Simulation summary

When MgZnGeO4 (space group No. 36) is calculated with LDA (remark: doubtful: it includes the strain energy of another functional's geometry), the ΔE_mix vs. Cmc21 Mg2GeO4 and Cmc21 Zn2GeO4 is 3.100 meV/atom.